Simulation summary

hybrid DFT (HSE06) predicts that BNi2 (I4/mcm) (under 8 GPa pressure) has an electronic DOS in a window of about ±0.2 eV centered on the Fermi energy of 0.368 states/eV per atom. hybrid DFT (HSE06) predicts that AsGaTa (P4/nmm) has an electronic DOS in a window of about ±0.2 eV centered on the Fermi energy of 0.312 states/eV per atom. DFT (PBEsol) gives AuInSnZr (Pmmm) an electronic DOS in a window of about ±0.2 eV centered on the Fermi energy of 0.401 states/eV per atom, a mean carrier speed at the Fermi energy of 6.045 10⁵ m/s, a G_Hill of 37.10 GPa, a Hill Young's modulus EH of 100.0 GPa, an intraband plasma frequency ωp (isotropic average) of 5.156 eV and a direction-averaged ρλ of 14.28 10⁻¹⁶ Ω m². vdW-DF2 gives CuPt-ordered Ga2AsSb (R3m) an electronic DOS in a window of about ±0.2 eV centered on the Fermi energy of 0.034 states/eV per atom. hybrid DFT (HSE06) gives La3OY (Pm-3m) (remark: doubtful) an electronic DOS in a window of about ±0.2 eV centered on the Fermi energy of 0.734 states/eV per atom. DFT (PBEsol) gives AuCuTaZn (F-43m) (fixed HfAuCuZn cell) an electronic DOS in a window of about ±0.2 eV centered on the Fermi energy of 0.465 states/eV per atom, a mean carrier speed at the Fermi energy of 4.537 10⁵ m/s, an intraband plasma frequency ωp (isotropic average) of 4.518 eV and a direction-averaged ρλ of 12.79 10⁻¹⁶ Ω m². WC predicts that L12 Pd3Ti (Pm-3m) has an electronic DOS in a window of about ±0.2 eV centered on the Fermi energy of 0.595 states/eV per atom and a mean carrier speed at the Fermi energy of 2.041 10⁵ m/s. HISS gives AuNi2Zn (I-4m2) (fixed AuCu2Zn cell) an electronic DOS in a window of about ±0.2 eV centered on the Fermi energy of 0.407 states/eV per atom, a near-EF spin polarization of -45.91 % and a largest atomic spin magnetic moment of 0.985 μB.